Simulation summary

* 4H-SiC (P63mc), vanadium (V, which isn't a vacancy) on Si's site next to interstitial C, 4H polytype, charge +2, spin 1/2, on the quasi-cubic site of Si, about Cs symmetry, nucleus: C with 2 C at 1.44 to 1.46 Å and 1 V at 1.78 Å, part of the defect, 1.78 Å from the atom with the most spin: r2SCAN on HSE06 geometries (remark: in a test radical the isotropic part was over 25% off the all-electron value) A_iso(¹³C) 51.7 MHz, ¹³C anisotropic hyperfine parameter b (A∥ = a + 2b) 25.9 MHz
* diamond (carbon), substitutional gold atom, charge -2, spin 1/2, about Cs symmetry, nucleus: C with 4 C at 1.52 to 1.55 Å, 5.36 Å from the atom with the most spin: DFT-HSE06 A_iso(¹³C) 18.7 MHz, ¹³C anisotropic hyperfine parameter b (A∥ = a + 2b) 1.46 MHz, net unpaired spin inside the atomic Voronoi polyhedron 0.012 electrons, s-projected spin magnetization within the atom's PAW sphere 0.003 electrons, p-orbital spin population in the atom's PAW sphere 0.007 electrons
* alpha-quartz silicon(IV) oxide (P3_221), complex formed by a silicon-site vacancy and carbon on the silicon site, charge -3, spin 1/2, about C1 symmetry, nucleus: C with 3 O at 1.20 to 1.35 Å, part of the defect, 8.78 Å from the atom with the most spin: DD-PBE0 on HSE06 geometries (remark: HSE06, which gave the structure, may spread the hole too far) A_iso(¹³C) 0.00 MHz, ¹³C anisotropic hyperfine parameter b (A∥ = a + 2b) 0.07 MHz, net unpaired spin inside the atomic Voronoi polyhedron 0.000 electrons
* monoclinic zirconium(IV) oxide (P2_1/c), complex formed by chlorine on the oxygen site and carbon on the oxygen site, charge 0, spin 1/2, on the O site with 4 Zr at a mean 2.21 Å and the O site with 3 Zr at a mean 2.09 Å, about C1 symmetry, nucleus: C with 4 Zr at 2.20 to 2.31 Å and 1 Cl at 2.49 Å, part of the defect and with the most spin: DD-PBE0 on HSE06 geometries (remark: this charge is never the stable one) A_iso(¹³C) 27.3 MHz, ¹³C anisotropic hyperfine parameter b (A∥ = a + 2b) 56.0 MHz, net unpaired spin inside the atomic Voronoi polyhedron 0.649 electrons
* alpha-Al2O3 (R-3c), C on Al's site next to La on Al's site, charge 0, spin 1/2, about C1 symmetry, nucleus: C with 3 O at 1.34 to 1.42 Å, part of the defect and with the most spin: r2SCAN on HSE06 geometries (remark: in a test radical the isotropic part was over 25% off the all-electron value) A_iso(¹³C) 729 MHz, ¹³C anisotropic hyperfine parameter b (A∥ = a + 2b) 76.1 MHz
* monoclinic hafnium(IV) oxide (P2_1/c), complex formed by tantalum on the hafnium site and carbon on the oxygen site, charge -2, spin 1/2, on the O site with 4 Hf at a mean 2.20 Å, about C1 symmetry, nucleus: C with 1 Ta at 2.03 Å and 3 Hf at 2.14 to 2.19 Å, part of the defect, 2.03 Å from the atom with the most spin: r2SCAN on HSE06 geometries (remark: in a test radical the isotropic part was over 25% off the all-electron value) A_iso(¹³C) -11.2 MHz, ¹³C anisotropic hyperfine parameter b (A∥ = a + 2b) 2.84 MHz
* β-gallium sesquioxide, complex formed by sulfur on the oxygen site and carbon on the oxygen site, charge +1, spin 1/2, on the O site with 3 Ga at a mean 1.91 Å and the O site with 3 Ga at a mean 1.91 Å, about C1 symmetry, nucleus: C with 1 S at 1.75 Å and 2 Ga at 1.94 to 2.02 Å, part of the defect and with the most spin: PBEsol on HSE06 geometries (remark: this charge is never the stable one) A_iso(¹³C) 62.3 MHz, ¹³C anisotropic hyperfine parameter b (A∥ = a + 2b) 52.7 MHz, net unpaired spin inside the atomic Voronoi polyhedron 0.575 electrons